Compound	Space group	System	Method	Remark	Result
amorphous In-Ga-Zn oxide (In:Ga:Zn = 10:1:1)	-	In atom (bonded to 5 O at 2.04 to 2.23 Å), defect-free, quenched sample 4	r²SCAN	such values missed their lab check, which had only other elements; a learned potential made the glass	¹¹⁵In quadrupolar coupling constant C_Q 297 MHz; EFG asymmetry parameter η 0.14
clean W(110) surface	-	reaction HfCl4 → HfCl3* + Cl* at a full inhibitor layer of HCOOH (bound by HCOOH → CHO2* + ½ H2; 7.4 per nm²), at a gas pressure of 10 Pa, in a 1.48 nm² simulation cell	transition-state theory on r²SCAN+rVV10	not checked against measurements; the inhibitors move aside, over an unknown barrier; the product can fall back, so it assumes a further step that takes 1 s; with estimated vibrations	lg(r_net / s⁻¹) per site, competing pathways excluded, T = 150 °C -6.4; lg(r_net / s⁻¹) per site, competing pathways excluded, T = 250 °C -5.2; lg(r_net / s⁻¹) per site, competing pathways excluded, T = 350 °C -5.7
initially unpassivated, dimerized germanium (100) in the buckled p(2×2) structure, after adsorbing 3.1 oxygen atoms per nm²	-	1.28 nm² surface cell	RPBE//r²SCAN+rVV10	a rebuilt layer, which a real surface needn't reach; r2SCAN+rVV10 missed its lab check on level shifts	vacuum level shift relative to the unmodified surface, referenced to the electrostatic potential deep in the slab 0.07 eV
non-crystalline In–Ga–Zn oxide with [In]:[Ga]:[Zn] = 2:3:1	-	Ga atom (bonded to 4 O; 3.66 Å from the defect) at interstitial H (charge +1; as a hydroxyl; nearest metals Ga at 2.4 Å, Zn at 2.8 Å, In at 2.8 Å, In at 3.4 Å and In at 3.5 Å)	r²SCAN	not checked against measurements; a learned potential made the glass; without the cell's charged background, about 0.2 eV higher per unit of positive charge; with the core hole its sign may differ	initial-state ΔBE(Ga 1s) vs. the Ga mean in the defect-free film -0.19 eV; Ga 1s binding energy shift in the initial-state approximation, relative to the same atom without the defect 0.09 eV
(0001) LaF3	-	reaction La* + 3 F* + 2 PMe3(g) → La vacancy + LaF3(PMe3)2(g) at a top La atom (originally bonded to 9 F), 1.33 nm² surface cell	r²SCAN+rVV10	not checked against measurements	overall reaction energy, normalised to the number of atoms removed 4.68 eV
gaseous AsFBr	-	name: bromofluoroarsenic	binary-encounter-Bethe (BEB) theory on Hartree-Fock orbitals with an ωB97M-V threshold	not checked against measurements	total electron ionization cross section at 70 eV 8.08 Å²; total electron ionization cross section at 100 eV 7.77 Å²; total electron ionization cross section at 200 eV 6.09 Å²; total electron ionization cross section at 500 eV 3.56 Å²; total electron ionization cross section at 1000 eV 2.16 Å²
chlorine-on-oxygen substitutional defect in amorphous indium-gallium-zinc oxide (In:Ga:Zn molar ratio of 1:1:4)	-	E_F at the conduction band edge, referenced to half the total energies of Cl2 and O2	HSE06 (relaxed in HSE06)	a learned potential made the glass; not checked against measurements	standard deviation of the defect formation energy across sites (q = +1) 0.67 eV
Si(001) surface with a 2×1 surface unit cell and Cl termination	-	reaction GeH4(g) + Cl* → H* + GeH3Cl(g) (exchange with a surface group; the two bonds swap partners) at a surface Si atom, 2.36 nm² surface cell	r²SCAN+rVV10	-	ZPE contribution to the surface reaction barrier E_a, referenced to the adsorbed reactant 0.00 eV; ZPE correction to the apparent activation barrier, measured from the separated reactants 0.02 eV; zero-point vibrational contribution to ΔE_ads in the pre-reaction state 0.02 eV; ZPE(separated products) − ZPE(separated reactants) 0.03 eV
In-substituted wurtzite GaN (16.7% cation-site substitution)	-	(0001) film, ε_xx = ε_yy = 0%, single SQS cell (Ga40In8N48)	r²SCAN+rVV10	not checked against measurements	lattice parameter a 3.236 Å; unit-cell dimension along the c axis 5.260 Å
wurtzite AlN co-doped with Zn (16.7% of cation sites) and Zr (16.7% of cation sites)	-	(0001) layer biaxially strained by -3%, one quasi-random Al32Zn8Zr8N48 structure, one polar domain	LDA	not checked against measurements	piezoelectric tensor component e33 1.55 C/m²; piezoelectric tensor component e31 -0.85 C/m²; piezoelectric tensor component e15 -0.65 C/m²; piezoelectric modulus e31,f of a laterally clamped film -1.48 C/m²
a free-standing (001) film of 6 cation layers cut from tetragonal (P42/nmc) HfO2	-	indexed on a 3.6 × 3.6 × 5.2 Å cell, with 2 NH3 taken up on each face per 25 Å² cell	one-shot HSE06 on r²SCAN+rVV10 orbitals and geometries	not checked against measurements; it may have no barrier to the lower form; only metastable	E_surf (mean of both faces, relative to the crystal and free NH3 at 0 K) 0.66 J m⁻²; formation energy relative to monoclinic P21/c bulk and gas-phase NH3 at 0 K 331.1 meV per cation; integral adsorption energy per NH3, starting from the uncovered film (negative for exothermic uptake) -0.530 eV
bond scission of adsorbed CH3CHCHC that gives CH2CHCHC* and H* on iridium (211)	-	-	RPBE//rev-vdW-DF2	not checked against measurements	energy change of the surface reaction, each species adsorbed on its own -0.41 eV
hydrogenated amorphous silicon carbonitride (a-SiCN:H, 39 at.% H, Si36N22C28H54 cell)	-	reaction Si-H + HCl → Si-Cl + H2 of one molecule with one Si-H bond, reaction at Si having 1 Si–H, 1 Si–N and 2 Si–C bonds, cleaving a representative 1.5 Å bond to H that is coordinated to 1 Si	transition-state theory on r²SCAN+rVV10	not checked against measurements; the glass is a bond-switching model; no tunnelling or back reaction	log10(A/s⁻¹) at 25 °C (ZPE term included in A) 12.6; log10 of the rate constant in s⁻¹ from the pre-reaction complex at 400 °C 1.8; log₁₀ k_eff (effective rate per bond in s⁻¹, equilibrium with 1 bar gas, 400 °C) -1.4; log10(A/s⁻¹) at 400 °C (ZPE term included in A) 12.4; log10 of the rate constant in s⁻¹ from the pre-reaction complex at 900 °C 6.3; log₁₀ k_eff (effective rate per bond in s⁻¹, equilibrium with 1 bar gas, 900 °C) 2.0
zinc-blende InP	F-43m	Ge on P's site, charge -1, no free-carrier scattering, 1e20 defects/cm³	r²SCAN + T-matrix and Boltzmann transport	this method missed its lab check on dopants that give free carriers; the defect's scattering is probably a little low	relative lowering of the 300 K lattice thermal conductivity 44 %; added lattice thermal resistivity Δ(1/κ_L) at 300 K 12 m K/kW
a Si dangling bond (backed by three Si) with added F near the interface of SiO2 on Si(001)	-	0.8 Å into the Si from interface 2	HISS	one site in one model; the site was built around H, so may be tight; a lower structure may be missing; not checked against measurements	E_bind of F (isolated-atom reference, positive = stable against loss of the atom), same charge 0 with and without the atom 5.66 eV; energy gained on binding a free fluorine atom when the Fermi level lies at the valence band maximum of silicon 5.66 eV; F binding energy with respect to the isolated atom, Fermi energy at the centre of the Si band gap (positive if binding is favourable) 5.66 eV; F detachment energy to a free atom (electron chemical potential at the Si conduction band bottom, positive if bound) 5.41 eV
bixbyite indium oxide	-	F–H complex (F_i–H_i), most stable geometry for each charge state	DD-r²SCAN	not checked against measurements	relaxation volume in charge state 0 9.5 Å3; min. slope of formation energy vs. (001) biaxial tensile strain across orientational variants of the defect, charge 0 -132 meV/%; upper bound over defect orientations of the formation energy change per unit tensile biaxial strain in the (001) plane, defect charge 0 -94 meV/%; rate of change of the formation energy with uniaxial-stress tensile strain along [110], q = 0, lowest value over orientations -87 meV/%; strain sensitivity of the defect formation energy under [110] uniaxial tensile stress, signed maximum over orientations (q = 0) 1 meV/%